Calculated properties

Crystal	Functional	log10 k<sub>f</sub>(200 °C) in s⁻¹	log10 k<sub>f</sub>(300 °C) in s⁻¹	log10 k<sub>f</sub>(400 °C) in s⁻¹	log₁₀(k_−1/s⁻¹), reverse step, per site with θ = 1 for each reacting adsorbate, T = 300 °C
CH<sub>2</sub>C(C)C(C)CHCHCC* dissociation into CH<sub>2</sub>C(C)C(C)CHCHC* and C* on Ru(0001)	harmonic transition-state theory on RPBE//rev-vdW-DF2	2.6	4.4	5.6	-0.6